Simulation summary

With ωB97X-D3(BJ), we obtain for gaseous MoOF4⁺ (doublet, cation of: tetrafluorooxomolybdenum) a largest angle subtended at Mo by F and O of 177 degrees.